crystal; symmetry; functional; result
Tb3Cr3Ag; Pnma; PBE; "unit-cell parameter a 17.35 Å; b lattice parameter 3.519 Å; c 10.01 Å"
ReO3-type F3Ti; -; PW91; magnetization M 0.25 μB per atom